DFT results

compound; symmetry; system; functional; remark; dE_f/dε for biaxial strain in the (001) plane, tension positive, q = 0 [meV/%]; dE_f/dε for uniaxial stress ∥ [100] (ε > 0 in tension, q = 0, min. over orientations) [meV/%]; dE_f/dε for uniaxial stress ∥ [100] (ε > 0 in tension, q = 0, max. over orientations) [meV/%]
α-quartz SiO2; P3_221; F-on-O substitution next to a Mg-on-Si substitution, in its lowest form at each charge; hybrid DFT (HSE06); "the supercell may bias an open shell's anisotropy; not checked against measurements"; -55; -39; -4